Computed values

Task: estimate the RPBE result for the (010) surface of Ni2GeSi in P21/m (5.1 Å film).
Answer: density of states within about 0.2 eV of the Fermi level 0.547 states/eV per atom

Task: estimate the GGA-PBE result for a (001) film of AuGa (about 13 Å thick).
Answer: density of states within about 0.2 eV of the Fermi level 0.334 states/eV per atom